{"compound": "free film of α-PbO2-type (Pbcn) TiO2", "system": "with water at a chemical potential of -1.5 eV from a free molecule's energy at 0 K, from bulk and surface energies alone", "method": "one-shot HSE06 on r2SCAN+rVV10 orbitals and geometries", "remark": "the same calculation in r2SCAN+rVV10 missed its lab check; probably wrong, as the bulk phases come out in the wrong order", "thickness above which it is more stable than the rutile (P42/mnm) phase (at that phase's density) [nm]": 23}